Computed values

Y2CN2O2 (space group P-3m1), Se substituting for N, 1 in 18 / r2SCAN+rVV10 / net spin moment of the cell: 1 μB / largest spin moment on one atom: 0.186 μB
double perovskite Ba2LaIrO6 (space group R-3), nitrogen on the oxygen site, 1 in 18 / DFT-r2SCAN / substitution energy: 3.84 eV
Y4AuGaO (space group P21/m), neutral missing gold atom, 28-atom cell, from the pure elements / vdW-DF-C09 (remark: doubtful: it includes the strain energy of another functional's geometry) / formation energy: 3.15 eV
FeCo4Pt5 (space group Pmmm) / DFT-r2SCAN (remark: doubtful: it includes the strain energy of another functional's geometry) / formation energy: -0.19 eV/atom
RbMgAuTe2 (space group C2/m), neutral missing magnesium atom, 30-atom cell, from the pure elements / DFT-r2SCAN / formation energy: 2.97 eV
Tl2PtCl5Br (space group I4mm) / HISS / calculated band gap: 3.28 eV
TaNbCSe2 (space group P3m1) / r2SCAN+D3(BJ) / formation energy: -0.93 eV/atom
La8SnSb3Te4 (space group R-3m), neutral interstitial boron atom, 32-atom cell / HSE12s / density of states within about 0.4 eV of the Fermi level: 0.315 states/eV per atom
NbS (space group P-3m1), silver on the niobium site, 1 in 18 / DFT-r2SCAN / substitution energy: 1.63 eV
Mg2Cd2Se3Te (space group C2), Cu substituting for Cd, 8.33% Cu / r2SCAN+rVV10 / calculated widest gap near the Fermi level: 1.513 eV / calculated gap between filled and empty levels: 0.183 eV
TiCrC2 (space group P63/mmc), silicon on the carbon site, 1 in 16 / DFT-r2SCAN / lattice constant a: 2.975 Å / lattice constant c: 9.798 Å / mean distance from the doped site to its 7 nearest neighbours: 2.251 Å / change in volume per atom: 3.725 %
Ag6ZnGa (space group P4/mmm), cadmium on the gallium site, 1 in 4 / PET-OMAD-S (machine-learned potential) / substitution energy: -0.11 eV
GeS, neutral missing germanium atom in a sheet, 32-atom cell / DFT-r2SCAN / height between the outermost atoms: 1.529 Å / mean outward shift of the defect site's first shell of neighbours: -0.039 Å / largest shift of a host atom: 0.120 Å
ScIn2CrO6 (space group R3), tin on the chromium site, 1 in 4 / TASK / net spin moment of the cell: 9.92 μB / largest spin moment on one atom: 3.215 μB
La2MnZnN (space group P4/mmm) / PBEsol+DMFT / largest lasting moment of a d shell in the paramagnet: 3.462 μB / largest instantaneous moment of a d shell: 3.652 μB
(0001) PdNi2Sn4 surface (space group R-3m), 8.9 Å film / HISS / work function: 3.94 eV